First-principles data

amorphous InGaZnO4, H atom (neighbours In at 1.78 Å (which has 4 O), In at 2.17 Å (5 O); nearest O at 2.44 and 2.71 Å) at an O vacancy holding two H (charge 0; as two H on metals; the missing O was bonded to 1 In, 1 Ga and 1 Zn; nearest metals Ga at 1.9 Å, Zn at 2.3 Å, In at 2.5 Å, Ga at 2.8 Å and Ga at 3.1 Å) | r²SCAN (remark: such values missed their lab check, which had only other elements; a learned potential made the glass; includes a lasting rearrangement of the glass) | NQCC C_Q for ²H 0.058 MHz | quadrupole asymmetry parameter η 0.11
W<sub>36</sub>Si<sub>54</sub>N<sub>10</sub> as a non-crystalline solid, from a melt-quench simulation | GGA-PBEsol (remark: a learned potential made the glass) | ρ 9.66 g cm⁻³